DFT results

| Formula | Space group | Functional | Remark | Result | expt. |
|---|---|---|---|---|---|
| MnSO4 | Cmcm | r²SCAN+U | - | largest site-resolved magnetic moment 4.25 μ_B; μ_0M_s 0.00 T; FM stabilisation energy against the most favourable competing order -5 meV per magnetic atom | ordered moment = 4.8 μB (orthorhombic, for Mn, 4.2 K) |
| AgHg8Zn7O16 | No. 2 | r²SCANh | - | largest site-resolved magnetic moment 0.47 μ_B; μ_0M_s 0.00 T | - |
| ZrTi2Ge | No. 63 | r2SCAN meta-GGA | - | largest site-resolved magnetic moment 0.62 μ_B; μ_0M_s 0.00 T; modulus of the electron spin polarization P(E_F) 0.00 %; FM stabilisation energy against the most favourable competing order -13 meV per magnetic atom | - |
| Cu3PtO6 | No. 65 | r2SCAN meta-GGA | - | largest site-resolved magnetic moment 0.77 μ_B; μ_0M_s 0.00 T; modulus of the electron spin polarization P(E_F) 0.00 %; FM stabilisation energy against the most favourable competing order -11 meV per magnetic atom | - |
| Ag8In7ZrTe8Se8 | No. 5 | r²SCAN+rVV10 | the magnetic order is undecided | largest site-resolved magnetic moment 0.40 μ_B; μ_0M_s 0.01 T; modulus of the electron spin polarization P(E_F) 82 %; FM stabilisation energy against the most favourable competing order 1 meV per magnetic atom | - |
| Sc6CoCu5 | No. 71 | r2SCAN meta-GGA | - | largest site-resolved magnetic moment 1.35 μ_B; μ_0M_s 0.00 T; modulus of the electron spin polarization P(E_F) 0.00 %; FM stabilisation energy against the most favourable competing order -20 meV per magnetic atom | - |
| La4SiO2 | No. 139 | r2SCAN meta-GGA | - | largest site-resolved magnetic moment 0.11 μ_B; μ_0M_s 0.00 T; modulus of the electron spin polarization P(E_F) 0.00 %; FM stabilisation energy against the most favourable competing order -11 meV per magnetic atom | - |
| Sr5Bi3O | I4/mcm | r2SCAN meta-GGA | - | largest site-resolved magnetic moment 0.21 μ_B; μ_0M_s 0.00 T; FM stabilisation energy against the most favourable competing order -7 meV per magnetic atom | - |
| Ti3Rh2Cd3 | P-62m | r2SCAN meta-GGA | the magnetic order is undecided | largest site-resolved magnetic moment 0.23 μ_B; μ_0M_s 0.00 T; modulus of the electron spin polarization P(E_F) 0.00 %; FM stabilisation energy against the most favourable competing order -2 meV per magnetic atom | - |
| Fe2CoGa | F-43m | r2SCAN meta-GGA | - | largest site-resolved magnetic moment 2.79 μ_B; μ_0M_s 1.59 T; modulus of the electron spin polarization P(E_F) 51 %; FM stabilisation energy against the most favourable competing order 104 meV per magnetic atom | Fe2CoGa (L2_1, Fm-3m): saturation moment per atom = 1.27 μB |
| Lu11Y12PdO24(O2)12 | No. 8 | r2SCAN meta-GGA | - | largest site-resolved magnetic moment 0.54 μ_B; μ_0M_s 0.01 T | - |
| FeCo7 | No. 225 | r2SCAN meta-GGA | - | largest site-resolved magnetic moment 2.93 μ_B; μ_0M_s 2.06 T; modulus of the electron spin polarization P(E_F) 59 %; FM stabilisation energy against the most favourable competing order 162 meV per magnetic atom | - |
| Ni3Pt4Sn | No. 139 | r2SCAN meta-GGA | - | largest site-resolved magnetic moment 0.98 μ_B; μ_0M_s 0.34 T; modulus of the electron spin polarization P(E_F) 56 %; FM stabilisation energy against the most favourable competing order 7 meV per magnetic atom | - |
| Sr2MnSbO6 | No. 87 | r2SCAN meta-GGA | - | largest site-resolved magnetic moment 3.25 μ_B; μ_0M_s 0.37 T; FM stabilisation energy against the most favourable competing order 7 meV per magnetic atom | - |
| Co3Ge2 | R-3m | r2SCAN meta-GGA | - | largest site-resolved magnetic moment 1.14 μ_B; μ_0M_s 0.00 T; modulus of the electron spin polarization P(E_F) 0.00 %; FM stabilisation energy against the most favourable competing order -28 meV per magnetic atom | - |
| GdHg3 | No. 194 | r2SCAN meta-GGA | - | largest site-resolved magnetic moment 7.20 μ_B; μ_0M_s 0.00 T; modulus of the electron spin polarization P(E_F) 0.00 %; FM stabilisation energy against the most favourable competing order -13 meV per magnetic atom | - |